DFT results

formula  space group  functional  remark  volume [Å³/atom]
tetragonal Yb4H4BrCl3  I4mm, tetragonal  PBEsol  doubtful: it relaxed to a cell whose proportions differ from the given one's by over 8%  16.1
Sc6Au5Ga  Cmmm  r²SCAN  -  19.3
tetragonal K4Ca4As3P  I4mm, tetragonal  PBEsol  -  31.9
monoclinic ZnHgSe2  Cm, monoclinic  MACE-MPA-0 (machine-learned potential)  -  27.1
monoclinic Ca3Bi3As2PSe3  Cm, monoclinic  HSE06  -  26.7
orthorhombic BeZnTe2  Pmn2_1, orthorhombic  PBEsol  -  24.9
triclinic MgAgPdAl2  P-1, triclinic  SOGGA  -  16.3
monoclinic Cu2ScAlS2Se2  C2, monoclinic  r²SCAN  -  21.1